Calculated properties

r2SCAN run on Si dangling bond (backed by two O and one Si) with added Cl near the interface of SiO2 on Si(111), in the amorphous SiO2, 1.4 Å away from interface 1 (remark: one site in one model; the site was built around H, so may be tight; a lower structure may be missing; not checked against measurements) finished: binding energy (positive if bound) relative to a free Cl atom (charge 0 before and after) = 4.72 eV, binding energy (positive if bound) relative to a free Cl atom (Fermi level at the VBM of Si) = 4.39 eV, binding energy (positive if bound) relative to a free Cl atom (Fermi level at mid-gap of Si) = 4.72 eV, binding energy (positive if bound) relative to a free Cl atom (Fermi level at the CBM of Si) = 4.72 eV
HSE06 run on carbon dangling bond (three silicon neighbors) with added chlorine near the interface between SiO2 and the polar faces of 4H-SiC, 4H-SiC(000-1) C-face/SiO2, interface no. 2, 0.9 Å on the semiconductor side (remark: one site in one model; the site was built around H, so may be tight; a lower structure may be missing; not checked against measurements) finished: binding energy (positive if bound) relative to a free Cl atom (charge 0 before and after) = 0.74 eV, binding energy (positive if bound) relative to a free Cl atom (Fermi level at the VBM of 4H-SiC) = 0.74 eV, binding energy (positive if bound) relative to a free Cl atom (Fermi level at mid-gap of 4H-SiC) = 0.74 eV, binding energy (positive if bound) relative to a free Cl atom (Fermi level at the CBM of 4H-SiC) = -0.53 eV
HISS run on interfacial N dangling bond backed by three Ga, with Cl added, in Si3N4 on the polar faces of Al0.25Ga0.75N, 1.0 Å from the Si3N4/N-face Al0.25Ga0.75N(000-1) interface (interface 2), on the Al0.25Ga0.75N side (remark: one site in one model; the site was built around H, so may be tight; a lower structure may be missing; the passivant doesn't stay bonded at the defect; the defect moves or rebonds away from this site; not checked against measurements) finished: binding energy (positive if bound) relative to a free Cl atom (charge -1 before and after) = -0.44 eV, binding energy (positive if bound) relative to a free Cl atom (Fermi level at the CBM of Al0.25Ga0.75N) = 2.04 eV